Simulation summary

| crystal | symmetry | system | method | remark | result |
|---|---|---|---|---|---|
| cinnabar (mercury(II) sulfide) | - | Si_Hg defect, site fraction 1/12 | rVV10 | - | ΔE_sub 0.82 eV |
| Ba2HfFeO6 | Fm-3m, #225 | neutral Vac_O defect, 30-atom host supercell, chemical potentials taken from the elemental phases | DFT (PBEsol) | doubtful: the cells may be in different spin or electronic states, so their differences needn't come from the stated change | defect formation enthalpy ΔHf 3.97 eV |
| Al6P2As3Sb | Pmm2, #25 | - | r2SCAN meta-GGA | - | computed largest gap near EF 1.204 eV; computed gap between the highest occupied and lowest unoccupied levels 1.204 eV |
| Ag4Cu | P4/mmm, #123 | - | r²SCAN+D3(BJ) | - | V/N 15.7 A^3/atom |
| SrBiVO5 | P-1 | Cl substituting for O (site 3 of 5), 1 in 20 | DFT (PBEsol) | - | ΔE_sub 2.54 eV |
| Ba2ZnAsBi | P2_1/m, #11 | - | r2SCAN meta-GGA | - | V/N 36.3 A^3/atom |
| Ti2VTa3Ge3 | Amm2 | - | DFT (PBEsol) | - | V/N 15.7 A^3/atom |
| BaSrMgIn(110) surface | F-43m, #216 | 8.8 Å thick layer | vdW-DF | doubtful: it includes the strain energy of another functional's geometry | surface energy per unit area 0.62 J m⁻² |